formula  theory  remark  net Bader charge on the adsorbate [e]  work function change on adsorption (one adsorbate per 1.01 nm²) [eV]  highest harmonic wavenumber of the adsorbate [cm-1]
Al(CH3)Cp adsorbed on Al/Ru-terminated RuAl(110)  rev-vdW-DF2  an adsorbate's ring lies on the surface, and has nearly left its metal; some starts fell apart, so it may be short-lived  0.11  -0.48  3085